Calculated properties

According to r2SCAN+rVV10, a C atom (in C2F3O2; bonded to 3 F and C) of reacted CF3COOH (split into C2F3O2 (on Hf) and H (on O)) on clean m-HfO2(-111) (surface concentration Γ = 0.76 nm⁻²) (remark: other products may be lower) has a C-F bond length (min) of 1.33 angstrom, a maximum C–F bond length of 1.35 angstrom, a r(C-C) of 1.55 angstrom and a vertical position with respect to the top non-H surface atom prior to adsorption of 2.7 angstrom. According to r2SCAN ΔSCF on r2SCAN+rVV10 geometries, a C atom (in C11H19O2; bonded to H and 2 C) of reacted 2,2,6,6-tetramethyl-3,5-heptanedione (enol) (split into C11H19O2 (on Zr) and H (on O)) on hydroxylated monoclinic ZrO2 (-111) facet with 4.5 μ-OH groups per nm² (surface concentration Γ = 0.56 nm⁻²) (remark: its lab check passed, but had no case like this; other products may be lower) has a BE(C 1s) relative to E_vac of the surface prior to adsorption (single-line experimental calibration) of 288.92 eV. According to rev-vdW-DF2, one Zr atom filling a single Ni vacancy 4.3 Å beneath the Al-terminated (100) facet of NiAl (remark: this method missed its lab check on pure metals; the clean slab may be magnetic) has a formation energy of substitutional Zr on the Ni site, referenced to solid Zr and ferromagnetic solid Ni of 2.68 eV. According to rev-vdW-DF2, the band of the symmetric N-C stretch of CH3 bonded to N (5 modes per cell) at the reacting site after the step Ta(NMe2)5 → Ta(NMe2)4* + NMe2* on bare Ru(0001) (1.0 nm² cell) (remark: such values missed their lab check in r2SCAN+rVV10; the product may have lower forms) has an intensity-weighted centroid of the harmonic frequencies of 943 cm-1. At the binary-encounter-Bethe (BEB) theory on G0W0 levels//ωB97X-D3(BJ) level, gaseous SiH(OEt) (name: ethoxohydridosilicon) (remark: not checked against measurements) shows a total electron impact ionisation cross-section at 70 eV of 11.4 Å², a total electron impact ionisation cross-section at 100 eV of 11.0 Å², a total electron impact ionisation cross-section at 200 eV of 8.61 Å², a total electron impact ionisation cross-section at 500 eV of 5.01 Å² and a total electron impact ionisation cross-section at 1000 eV of 3.02 Å². At the HSE06 level, an O vacancy near the interface of SiO2 on a Si0.75Ge0.25(110) layer strained to the Si lattice (at a depth of 5.1 Å in amorphous SiO2 from interface 1, 2-fold coordinated by Si) (remark: one site in one model; a metastable level; the carrier is trapped on other atoms nearby; its rebonding leaves an atom further out short of a bond; the defect moves or rebonds away from this site; not converged with the cell's size; this method missed its lab check) shows a +2/+1 trap level above the Si0.75Ge0.25 valence band edge of 0.06 eV, a trap level (+2/+1) below EC of Si0.75Ge0.25 of 0.83 eV, an ε(+2/+1) − E_VBM, a-SiO2 of 3.88 eV and a CTL (+2/+1) depth below the a-SiO2 CBM of 3.59 eV. At the DD-PBE0 on HSE06 geometries level, indium at a substitutional site neighboring a single vacancy in germanium-I (at the measured lattice, charge 0, spin 1/2, about C2h symmetry, nucleus: Ge with 4 Ge at 2.45 to 2.46 Å, 6.34 Å from the atom with the most spin, mean of 2 alike) (remark: probably depends on the cell's size; sensitive to the k-mesh; the isotropic part lacks core polarization) shows an isotropic ⁷³Ge hyperfine constant of -6.05 MHz and a ⁷³Ge axial hyperfine parameter b (defined by A∥ = a + 2b) of -0.13 MHz. At the ωB97M-V/SMD//B3LYP-D4 level, Sc-N bond breaking by H3PO4(aq) in ScN modeled as a Sc(OH)F(H2O)-NHSc(OH)2(H2O) cluster (extra explicit H2O: 3, etchant: 1 mol/L, path: alternative to lowest found, mechanism: metal binds incoming group first) (remark: this method missed its lab check; the metal has fewer neighbors than in many solids, so may react far more easily than its film; the metal may hold too few waters; ωB97M-V's barriers on metals are below measured ones; forms with a further bridge, which can be much lower, were left out) shows a Gibbs energy of activation at 25 °C taken as the largest increase from the reactants or any preceding minimum of 61.9 kJ mol⁻¹. According to r2SCAN+rVV10 with HSE06 band edges, an interstitial phosphorus atom in stibnite antimony sulfide (remark: a lower state may be missing; an unsure finite-size correction) has an E(+5/+3) - E_VBM of 0.61 eV and an E_CBM - E(+5/+3) of 1.22 eV. According to LAK on r2SCAN geometries, a Ga atom (bonded to 4 O; 2.53 Å from the defect) at interstitial H (charge -1; as H on metal; nearest metals Ga at 1.7 Å, Zn at 1.9 Å, Ga at 2.5 Å, Ga at 2.6 Å and Ga at 3.2 Å) in amorphous InGaZnO_x (In/Ga/Zn molar ratio 1/4/1) (remark: such values missed their lab check; a learned potential made the glass; usually not the lowest form at this charge) has a ⁷¹Ga QCC (C_Q) of -24.3 MHz. At the harmonic transition-state theory on optB88-vdW//rev-vdW-DF2 level, the surface reaction CH3CH2C_ads → CH3CHC_ads + H_ads on single-crystal Rh(100) (remark: the same calculation in rev-vdW-DF2 missed its lab check on barriers) shows a 200 °C forward rate constant, log10(k/s⁻¹) of 7.0, a 300 °C forward rate constant, log10(k/s⁻¹) of 8.0, a 400 °C forward rate constant, log10(k/s⁻¹) of 8.8 and a log10 of the reverse rate constant in s⁻¹ at 300 °C, per site at unit coverages of 7.6. At the r2SCAN-D4//ωB97X-D3(BJ) level, the gas-phase dissociative ionization e⁻ + Co(EtCp)(OH) → Co(OH)⁺ + EtCp + 2 e⁻ (remark: not checked against measurements) shows a thermochemical threshold Eth(0 K) of 11.50 eV.